According to HSE06 (relaxed in HSE06), F_O in a-InGaZnO₄ (O site originally coordinated by Ga (1.83 Å) and three In (2.11, 2.18, 2.27 Å), EF at the CBM, referenced to ½F₂ and ½O₂) (remark: a learned potential made the glass; not checked against measurements; one site in one model; includes a lasting rearrangement of the glass) has a defect formation energy, q = -1 of 1.00 eV.